DFT results

formula & symmetry & system & method & density [g/cm³] & mean distance to the nearest neighbour [Å] & shortest distance from Np to its first shell of neighbours [Å] & longest distance from Np to its first shell of neighbours [Å] & strain normal to the (001) plane [%] \\
\hline
Sn$_3$Np & Pm-3m & (001) plane strained biaxially by +1.5% & PBEsol & 10.20 & 3.229 & 3.229 & 3.277 & -1.511 \\